* 3C-silicon carbide, vanadium at the carbon position, charge +3, V relaxed off the site, like an interstitial beside a vacancy, no free-carrier scattering, 1e20 defects/cm³: r²SCAN + T-matrix and Boltzmann transport (remark: this method missed its lab check on dopants that give free carriers; may not be converged in the phonon mesh) lattice thermal conductivity at room temperature with defect scattering from the mass difference only 291 W/(m K)